DFT results

## amorphous In-Ga-Zn-O (In:Ga:Zn = 2:3:1), In atom (neighbours O at 2.09, 2.11, 2.13, 2.21 and 2.32 Å; nearest metal In at 2.99 Å; 1.93 Å from the defect) at an O vacancy with one H 3.3 Å away (charge 0; as H on metal; the missing O was bonded to 2 In, 1 Ga and 1 Zn; the metals nearest to the vacant site are In at 1.9 Å, In at 2.0 Å, In at 2.6 Å, In at 2.8 Å and Ga at 3.4 Å)
LAK on r2SCAN geometries results
remark: a learned potential made the glass; this form is never the stable one in HSE06
local s spin magnetization inside the PAW sphere: 0.027 electrons
atomic p spin population (PAW sphere): 0.039 electrons
d-projected spin population within the atomic PAW sphere: 0.011 electrons

## amorphous gallium zinc oxide with an atomic Ga:Zn ratio of 5:1, O atom (neighbours Ga at 1.79 Å (which has 3 O), Ga at 2.02 Å (5 O), Ga at 2.16 Å (5 O); 3.0 Å from the defect) at an O vacancy (charge +1; the missing O was bonded to 3 Ga; nearest metals Ga at 1.5 Å, Ga at 1.7 Å, Ga at 3.0 Å, Ga at 3.2 Å and Ga at 3.6 Å)
DFT (r2SCAN) results
remark: a learned potential made the glass; this form is never the stable one in HSE06
local s spin magnetization inside the PAW sphere: 0.003 electrons
atomic p spin population (PAW sphere): 0.074 electrons

## amorphous In-Ga-Zn oxide (In:Ga:Zn = 1:1:4), In atom (neighbours O at 2.10, 2.11, 2.12, 2.18 and 2.19 Å; nearest metal Zn at 3.03 Å; 5.19 Å from the defect) at an O vacancy with one H 2.5 Å away (charge 0; as H on metal; the missing O was bonded to 1 In, 1 Ga and 2 Zn; the metals nearest to the vacant site are Ga at 1.8 Å, Zn at 2.1 Å, In at 2.4 Å, Zn at 2.5 Å and Ga at 3.3 Å)
HSE06 on r2SCAN geometries results
remark: a learned potential made the glass; this form is never the stable one in HSE06
local s spin magnetization inside the PAW sphere: 0.001 electrons
atomic p spin population (PAW sphere): 0.001 electrons
d-projected spin population within the atomic PAW sphere: 0.000 electrons

## amorphous Ga-Zn oxide (Ga:Zn = 2:1), O atom (neighbours Ga at 1.87 Å (which has 4 O), Ga at 1.91 Å (4 O), Zn at 1.94 Å (4 O); 2.72 Å from the defect) at an O vacancy holding one H (charge 0; as H on metal; the missing O was bonded to 2 Ga and 1 Zn; nearest metals Ga at 1.6 Å, Zn at 1.8 Å, Ga at 3.0 Å, Zn at 3.3 Å and Ga at 3.4 Å)
HSE06 on r2SCAN geometries results
remark: a learned potential made the glass; this form is never the stable one in HSE06
local s spin magnetization inside the PAW sphere: 0.013 electrons
atomic p spin population (PAW sphere): 0.068 electrons

## amorphous indium gallium oxide with an atomic In:Ga ratio of 1:2, O atom (neighbours Ga at 1.79 Å (which has 4 O), In at 2.06 Å (4 O), In at 2.19 Å (6 O); 2.96 Å from the defect) at an O vacancy (charge +1; the missing O was bonded to 1 In and 2 Ga; nearest metals Ga at 2.0 Å, In at 2.0 Å, Ga at 2.5 Å, Ga at 3.0 Å and Ga at 3.4 Å)
LAK on r2SCAN geometries results
remark: a learned potential made the glass; this form is never the stable one in HSE06
local s spin magnetization inside the PAW sphere: 0.007 electrons
atomic p spin population (PAW sphere): 0.052 electrons

## amorphous InGaZnO4 of low density (4.75 g/cm³), In atom (neighbours O at 2.05, 2.08, 2.09 and 2.13 Å; H at 2.33 Å; nearest metal Ga at 3.08 Å; 2.27 Å from the defect) at an O vacancy holding one H (charge 0; as H on metal; the missing O was bonded to 2 In and 1 Ga; nearest metals Ga at 1.8 Å, In at 2.3 Å, Zn at 2.9 Å, In at 3.0 Å and Ga at 3.1 Å)
HSE06 on r2SCAN geometries results
remark: a learned potential made the glass; this form is never the stable one in HSE06
local s spin magnetization inside the PAW sphere: 0.003 electrons
atomic p spin population (PAW sphere): 0.001 electrons
d-projected spin population within the atomic PAW sphere: 0.000 electrons

## amorphous In-Ga-Zn oxide (In:Ga:Zn = 1:3:6), Zn atom (neighbours O at 1.91, 1.93, 2.07 and 2.11 Å; nearest metal Zn at 2.88 Å; 6.22 Å from the defect) at an O vacancy holding one H (charge 0; as H on metal; the missing O was bonded to 1 In, 1 Ga and 2 Zn; nearest metals Ga at 1.9 Å, Zn at 2.0 Å, Zn at 2.3 Å, In at 2.8 Å and Ga at 3.6 Å)
DFT (r2SCAN) results
remark: a learned potential made the glass; it may ionize in a larger cell; this form is never the stable one in HSE06
local s spin magnetization inside the PAW sphere: 0.007 electrons
atomic p spin population (PAW sphere): 0.007 electrons
d-projected spin population within the atomic PAW sphere: 0.003 electrons

## amorphous In-Ga-Zn-O (In:Ga:Zn = 2:1:1), O atom (neighbours Ga at 1.91 Å (which has 4 O), In at 2.21 Å (5 O), In at 2.22 Å (6 O), In at 2.29 Å (6 O); 3.23 Å from the defect) at an O vacancy holding one H (charge 0; as H on metal; the missing O was bonded to 2 In and 1 Ga; nearest metals In at 1.7 Å, Ga at 2.0 Å, In at 2.2 Å, Zn at 3.8 Å and In at 3.9 Å)
DFT (r2SCAN) results
remark: a learned potential made the glass; it may ionize in a larger cell; this form is never the stable one in HSE06
local s spin magnetization inside the PAW sphere: 0.008 electrons
atomic p spin population (PAW sphere): 0.066 electrons